Computed values

DFT-HSE06 run on modified spinel Zn2SiO4, selenium atom occupying an oxygen lattice site (SeO) (site 1 of 4), on 1 of 16 sublattice sites finished: substitution energy = 5.69 eV
PET-OMat-S (machine-learned potential) run on C11b MoGe2, iron atom occupying a germanium lattice site (FeGe), on 1 of 18 sublattice sites finished: substitution energy = 1.37 eV
DFT (LDA) run on Bi3S4 (R-3m), phosphorus atom occupying a sulfur lattice site (PS) (3-fold site), on 1 of 16 sublattice sites finished: substitution energy = 0.60 eV
OFR2 run on Mg5Pd4Sn (P4/mmm), indium atom occupying a magnesium lattice site (InMg) (site 3 of 3), on 1 of 20 sublattice sites (remark: doubtful: it includes the strain energy of another functional's geometry) finished: substitution energy = 0.46 eV